Within PBEsol, Si: the Si(001) surface with 1 C, 3 O and 2 H added, structure 69b792 is found to have an energy change from the start of -4.91 eV.